Task: estimate the DFT (PBEsol) result for KAuSe2 (space group P4/mbm) (-3% biaxial strain in the (100) plane, other dimensions held) (remark: doubtful).
Answer: static k value 10.7

Q: What does hybrid DFT (HSE06) give for zinc gallium telluride (space group P-42m) (remark: without LO-TO splitting)?
A: The maximum zone-center phonon frequency (no LO-TO splitting) is 232 1/cm.

Task: estimate the DFT-LDA result for MoRu2Ni (space group P4/mmm).
Answer: volume per atom 12.8 Å³ per atom

Q: What does DFT (PBEsol) give for Li2HgGeTe4 (space group I-42m)?
A: The incompressibility is 29 GPa.